{"compound": "TaCoNi", "space_group": "I4mm, no. 107", "method": "PET-OMat-S (machine-learned potential)", "formation energy per atom [eV/atom]": -0.22}
{"compound": "Si4C3Ge (010) surface", "space_group": "Pmc21, no. 26", "system": "slab thickness = 11.3 Å", "method": "r2SCAN meta-GGA", "theoretical smallest direct gap [eV]": 0.901}